* AgCu2PS4 (Pmn2_1), +0.8% uniaxial strain along [010]: DFT (r2SCAN) atomic volume 18.5 Å³/atom
* SrMgRh2N2 (P4/mmm): DFT (r2SCAN) formation energy per atom -0.32 eV atom⁻¹
* MgTiTa (P4/nmm): MACE-MPA-0 (machine-learned potential) G_H 27.90 GPa, modulus of elasticity (Hill average) 74.18 GPa, C11 96.64 GPa, C12 65.83 GPa, C13 65.11 GPa, C33 75.93 GPa
* MgPtPd2 (P4/mmm), -1% biaxial strain in the (001) plane: HSE12s density of electronic states g(E) within roughly 0.2 eV on either side of the Fermi level 0.619 states/eV per atom, average electron speed at the Fermi level 5.108 10⁵ m/s, energy relative to the unstrained structure 1.151 meV atom⁻¹, direction-averaged in-plane stress σ_ip (positive for tension) -1.354 GPa
* chalcopyrite ZnSiSb2: PET-MAD-S 1.6 (machine-learned potential) C44 39.80 GPa, highest Gamma-point phonon wavenumber of the calculated cell 340.1 1/cm, Poisson's ratio (Voigt–Reuss–Hill average) 0.267, polycrystalline longitudinal sound velocity 4.350 km/s, transverse acoustic velocity v_T in polycrystalline form 2.454 km/s, elastic Debye temperature θ_D 269.4 K
* Lu2S2Te (Immm): DFT (PBEsol) transverse acoustic velocity v_T in polycrystalline form 2.062 km/s, elastic Debye temperature θ_D 227.2 K
* Si7Sn (I-42m): GFN1-xTB (tight binding) atomic volume 22.9 Å³/atom
* MgCdO2 (I-42d): DFT (PBEsol) (remark: doubtful) static dielectric constant ε_0 8.5
* KAgZrF6 (P312): r²SCAN+rVV10 effective mass of electrons 0.71 m_0
* AuPt (P-6m2): DFT (r2SCAN) D_calc 16.14 g/cm^3, mean nearest-neighbor separation 2.707 angstrom, a-axis lattice constant 4.148 angstrom, lattice parameter c 2.707 angstrom, average distance from the Pt site to its 8 nearest neighbors 2.740 angstrom
* Ba2SnI6 (C2/m): MS2 calculated minimum vertical band gap 2.625 eV
* NaAuZn2Sn (I4mm): DFT (PBEsol) density of electronic states g(E) within roughly 0.2 eV on either side of the Fermi level 0.423 states/eV per atom, C11 28.55 GPa, C12 60.55 GPa, C13 60.70 GPa, C33 112.3 GPa, C44 15.14 GPa